DFT results

An isolated sheet of 2H-WTe2 (1-layer) was studied in MS2, where its directional harmonic mean hole mass ⟨1/m_h*⟩⁻¹ equals 0.401 m_0. Within rSCAN, LaPd2Sb2 [P4/nmm] is found to have an electronic DOS in a window of about ±0.4 eV centered on the Fermi energy of 0.374 states/eV per atom. Within PBEsol, the (110) surface plane of tetragonal HfTi2N3 [I4/mmm, No. 139] (8.7 Å thick) is found to have a surface energy per unit area of 1.6 J m⁻². Within vdW-DF-C09, P_Se (site 3 of 3) in trigonal WMoSSe3 [P3m1, No. 156] (doped at 1 in 12, biaxially strained by -2% in the (0001) plane) is found to have an energy of substitution of 1.1 eV. The (110) surface plane of tetragonal Pt2AgZn [P4/mmm, No. 123] (6.1 Å thick) was studied in PBE, where its electronic DOS in a window of about ±0.2 eV centered on the Fermi energy equals 0.556 states/eV per atom. The (11-20) surface of MgPtO2 [R-3m] (4.5 Å film) was studied in PBE, where its E_vac − E_F equals 4.4 eV. Within PBEsol, the (100) surface plane of orthorhombic Si3GeSn2 [Imm2, No. 44] (8.2 Å thick hydrogen-passivated film) is found to have an EA of 3.6 eV. A slab model of the (110) surface of PtGa (about 10 Å thick, with germanium in place of the outermost gallium) was studied in PBEsol, where its theoretical bandgap energy equals 0.0 eV. The (100) surface plane of tetragonal CsPbBr3 [I4/mcm, No. 140] (12.2 Å thick) was studied in PET-OMAD-S (machine-learned potential), where its surface energy per unit area equals 0.1 J m⁻². Within PBEsol, V_In^0 (next to 3 As and 1 Sb) in rhombohedral In2Al3As4Sb [R3m, No. 160] (cell size N_atoms = 30) is found to have an avg. 1NN radial relaxation around the defect (+ outward, − inward) of -0.405 Å and a maximum host-atom displacement of 0.482 Å. The (100) surface plane of tetragonal Hf4N3 [I4/mmm, No. 139] (4.5 Å thick) was studied in PBEsol, where its surface energy per unit area equals 1.8 J m⁻². Se_N (site 2 of 4) in orthorhombic ordered Ta0.5Nb0.5N [Pmm2, No. 25] (1 of 12 replaced) was studied in PBE (remark: doubtful: it includes the strain energy of another functional's geometry), where its energy of substitution equals 5.2 eV. Within r2SCAN+rVV10, V_Ba^0 in cubic BaPbSO6 [F-43m, No. 216] (cell size N_atoms = 36) (remark: doubtful: the average over energy may be far from the value at the Fermi level itself, and can even change the other way) is found to have an electronic DOS in a window of about ±0.4 eV centered on the Fermi energy of 0.874 states/eV per atom. The (001) surface of WMo2Si6 [C222] (13.2 Å film) was studied in PBEsol, where its E_vac − E_F equals 4.3 eV. Within LDA, CsAgF3 perovskite is found to have an electronic DOS in a window of about ±0.4 eV centered on the Fermi energy of 0.243 states/eV per atom. Within PBE, the (100) surface plane of tetragonal CaAgNiP2 [I-4m2, No. 119] (6.1 Å thick) is found to have an E_vac − E_F of 3.7 eV. Within BLYP, Mo_Re^0 in orthorhombic Re2MoO9 [Cmmm, No. 65] (24-atom supercell, elemental reference states) (remark: doubtful: it includes the strain energy of another functional's geometry) is found to have a ΔE_f of -1.2 eV. Within PBEsol, Cs3Rb3Cl3IBr2 [Cmm2] is found to have an atomic volume of 35 A^3/atom. Within PBE+D3(BJ), a sheet of InGaSSe [P3m1] (3 layers) (remark: doubtful) is found to have a valence band maximum below the vacuum level of 5.7 eV. monoclinic FeCo2Ni3 [C2/m, No. 12] was studied in PET-OMat-S (machine-learned potential), where its atomic volume equals 11 A^3/atom. monoclinic In4GaSb3As2 [Cm, No. 8] was studied in WC (remark: doubtful: it includes the strain energy of another functional's geometry), where its enthalpy of mixing ΔH_mix from the Imm2 end members In4GaAs5 and In4GaSb5 equals 19.57 meV atom⁻¹. Se_S^0 (site 3 of 3) in triclinic Pb3S2Se [P-1, No. 2] (cell size N_atoms = 36) was studied in r²SCAN, where its avg. 1NN radial relaxation around the defect (+ outward, − inward) equals 0.053 Å and its maximum host-atom displacement equals 0.063 Å. The (11-20) surface plane of trigonal GaBP2 [P3m1, No. 156] (7.0 Å thick) was studied in SCAN, where its valence band maximum below the vacuum level equals 5.4 eV. The (010) surface of TiRuO4 [Cmmm] (6.7 Å film) was studied in PBE, where its electronic DOS in a window of about ±0.2 eV centered on the Fermi energy equals 0.504 states/eV per atom, its spin polarisation in the vicinity of the Fermi level equals -33.15 % and its largest local magnetic moment (spin contribution) equals 0.867 μB. Within PBE+D3(BJ), a sheet of ZrSSe [P3m1] (2 layers) is found to have a theoretical direct gap E_g,dir of 1.189 eV. Within PBE, the (11-20) surface plane of rhombohedral ordered Zr0.5Ti0.5Ge [R-3m, No. 166] (3.8 Å thick) is found to have an E_vac − E_F of 4.3 eV. Sb_Ge in chalcopyrite CaGeN2 (1 of 8 replaced) was studied in PBE+D3(BJ), where its net μ_spin per cell equals 0.925 μB and its largest local magnetic moment (spin contribution) equals 0.122 μB. The (110) surface plane of tetragonal Sc2AlN3 [I4/mmm, No. 139] (4.4 Å thick) was studied in r2SCANh, where its valence band maximum below the vacuum level equals 4.1 eV. Within PBEsol, Bi_Si (site 2 of 4) in monoclinic TiTaSi4 [P21/m, No. 11] (6.25% Bi doping) is found to have an electronic DOS in a window of about ±0.4 eV centered on the Fermi energy of 0.461 states/eV per atom. Within PBEsol, tetragonal Y3InP3N [P4/mmm, No. 123] is found to have an electronic DOS in a window of about ±0.4 eV centered on the Fermi energy of 0.233 states/eV per atom. The (100) surface plane of tetragonal WGeSi [P4/nmm, No. 129] (11.4 Å thick) was studied in PBE (remark: doubtful: it includes the strain energy of another functional's geometry), where its surface energy per unit area equals 2.2 J m⁻². Ga_Al (6-fold site) in tetragonal Al3S4 [I41/amd, No. 141] (1 of 12 replaced) was studied in PBEsol, where its lattice parameter a equals 7.109 Å, its cell parameter along the c axis equals 9.982 Å, its ⟨d⟩ from the doped site to its 6 NNs equals 2.555 Å and its relative change in volume per atom equals 0.991 %.